Computed values

DFT (PBE) run on Cd3 S1 Se3 Zn1 in Pm, No. 6 finished: average distance from Se to its 4 nearest neighbors = 2.629 Å, average distance from S to its 4 nearest neighbors = 2.530 Å